r²SCAN+D3(BJ) predicts that Hf₂ZrSn₂S₁₀ (space group P3̄m1, trigonal) has a calculated smallest direct gap of 1.955 eV. rVV10 predicts that C₁₆H₃₀Si₂ (space group P1̄, triclinic) (under 2 GPa pressure) has a calculated smallest direct gap of 3.509 eV. r2SCAN meta-GGA gives SrBiSbB₂O₇ (space group R3, rhombohedral) a calculated smallest direct gap of 3.185 eV. sX-LDA gives Sr₂SH₂ (space group P3̄m1, trigonal) (under +4.5% shear between [11̄00] and [0001]) a calculated smallest direct gap of 3.448 eV and a median energy of the optical transitions of 7.213 eV.